Simulation summary

formula; case; functional; remark; Arrhenius desorption activation energy of the intact molecule at 250 °C [eV]; lg(A/s⁻¹) for desorption of the undissociated molecule, T = 250 °C; log10 k_des (k_des in s⁻¹) for desorption of the intact molecule at 150 °C; log10 k_des (k_des in s⁻¹) for desorption of the intact molecule at 250 °C; log10 k_des (k_des in s⁻¹) for desorption of the intact molecule at 350 °C; log10 k_des (k_des in s⁻¹) for desorption of the intact molecule at 450 °C
H-passivated Si(100)-2×1 with each dimer atom bonded to one H; MoOCl4 adsorbed, 1.18 nm² cell; transition-state theory on r²SCAN+rVV10; "not checked against measurements; an electron probably moves on adsorption"; 0.64; 16.6; 8.9; 10.4; 11.4; 12.1